{"formula": "Bi2SnSe4", "sg": "R-3m", "case": "ion: Sn, by: vacancy, directions: 1", "xc": "HSE06 (on a learned potential's structures, which DFT didn't relax again where its forces were small, with any size correction from that potential's own relaxations, and in optB86b-vdW's lattice)", "activation energy for tin migration by the vacancy mechanism along the most favourable path, calculated with HSE06 [eV]": 1.45}